First-principles data

Compound & Theory & Splitting of the conduction edge between the spins by G0W0 from r2SCAN with spin-orbit coupling [eV] & Band gap by G0W0 from r2SCAN with spin-orbit coupling [eV] & Margin from the conduction edge up to the lowest empty d level by G0W0 from r2SCAN with spin-orbit coupling [eV] \\
\hline
cubic Rb2KFeF6 & spin-polarised G0W0@r2SCAN (with PBE+U's spin-orbit coupling added) & 1.66 & 6.69 & 0.00 \\